DFT results

compound	symmetry	system	method	near-Fermi-level density of states (DOS, window half-width ≈ 0.4 eV) [states/eV per atom]	strain energy per atom [meV atom⁻¹]	half-trace of the in-plane stress tensor (compression negative) [GPa]
hexagonal ordered Ta0.5Nb0.5C	P-6	+2.4% biaxial strain in the (0001) plane, other dimensions held	DFT (r2SCAN)	0.473	21.53	11.43